Calculated properties

* fcc Ir (Fm-3m), neutral N interstitial, 27-atom cell: LDA density of electronic states g(E) within roughly 0.4 eV on either side of the Fermi level 0.902 states/eV per atom
* Al1 C2 Mo3 N2 (#164), O atom occupying a N lattice site (ON), doped with 25% oxygen: LAK density of electronic states g(E) within roughly 0.4 eV on either side of the Fermi level 0.243 states/eV per atom
* TiNiSi2 (Pmmm), Ta substituting for Ti, under +1.5% of biaxial strain in the (010) plane ({110} on the underlying tetragonal axes), 12.5% Ta: AM05 density of electronic states g(E) within roughly 0.4 eV on either side of the Fermi level 0.509 states/eV per atom
* Co2 Cu1 Ni1 (#12): LAK density of electronic states g(E) within roughly 0.4 eV on either side of the Fermi level 0.786 states/eV per atom, spin polarisation of the electronic states near the Fermi level -67.16 %, largest local magnetic moment (spin contribution) 1.948 μB